{"compound": "CaPd2Al", "space_group": "P63/mmc", "method": "r²SCAN", "reflectance at 450 nm [%]": 43, "reflectance at 550 nm [%]": 53, "reflectance at 633 nm [%]": 66, "reflectance at 650 nm [%]": 67}
{"compound": "Mg5Ag2Ga2", "space_group": "C2/m", "method": "r²SCAN", "reflectance at 450 nm [%]": 76, "reflectance at 550 nm [%]": 73, "reflectance at 633 nm [%]": 68, "reflectance at 650 nm [%]": 68}